formula	symmetry	case	method	DOS near EF (about ±0.4 eV) [states/eV per atom]
BaSrMgIn	F-43m	Zn substituting for Mg, 1 in 8	r²SCAN+SOC	0.746
tetragonal Hf5Fe2Au	I4/mcm, tetragonal	neutral missing Hf atom (VHf) (14-fold site), 32-atom cell	optB86b-vdW	0.898
monoclinic Hf3Ta4C7	C2/m, monoclinic	-	HSE06	0.194
PtNi3Cu2Al4	P3m1	Cd substituting for Al (next to 3 Al, 2 Ni and 3 Pt), 1 in 16	r²SCAN	0.470